First-principles data

With DD-PBE0 on HSE06 geometries, we obtain for a complex of interstitial C and interstitial C in 4H-carborundum (P6_3mc) (4H polytype, charge +1, spin 1/2, about Cs symmetry, nucleus: C with 4 Si at 1.80 to 1.90 Å, 2.8 Å from the atom with the most spin, mean of 2 alike) an isotropic ¹³C hyperfine coupling a of 17.0 MHz, an axial ¹³C hyperfine coupling b (A∥ = a + 2b) of 7.05 MHz and a net spin on the atom (in its Voronoi cell) of 0.063 electrons.